HSE06 gives AuCoS2 in P63/mmc, #194 a theoretical largest spacing between adjacent energy levels near the Fermi level of 1.218 eV and a theoretical energy of the lowest unoccupied state relative to the highest occupied state of 1.218 eV.
PBEsol predicts that a (11-20) film of In4P3Sb (about 11 Å thick ({110} on the underlying cubic axes)) has an a of 7.384 Å, a b of 14.21 Å, an average nearest-neighbor distance of 2.567 Å and a vertical height h between the lowest and highest atoms of 9.839 Å.